DFT results

* In2GaB2N5 in R3m: HSE06 calculated band gap 1.58 eV
* InAl4N2P3 in R3m, #160: evGW0@r2SCAN calculated band gap 0.94 eV